V9Te8 (#1) by GGA-PBEsol → computed bandgap energy 0.00 eV
CdHg2Te3(110) (#22), 6.0-Å-thick slab by HSE → computed bandgap energy 1.48 eV
Be2Ge2PSb3 (#5) by HSE → computed bandgap energy 0.59 eV
HfTiGe (P-62m), (10-10) surface, 6.1 Å film by HSE → computed bandgap energy 0.00 eV